DFT results

r2SCAN gives a Si dangling bond (backed by three O) with added F near the interface of SiO2 on Si(001) (model 3) (3.6 Å into the amorphous SiO2 from interface 2) (remark: one site in one model; the site was built around H, so may be tight; a lower structure may be missing; not checked against measurements) a binding energy (positive if bound) relative to interstitial F 5.2 Å into the amorphous SiO2 (Fermi level at the VBM of Si) of 4.08 eV, a binding energy (positive if bound) relative to interstitial F 5.2 Å into the amorphous SiO2 (Fermi level at mid-gap of Si) of 3.71 eV and a binding energy (positive if bound) relative to interstitial F 5.2 Å into the amorphous SiO2 (Fermi level at the CBM of Si) of 3.33 eV.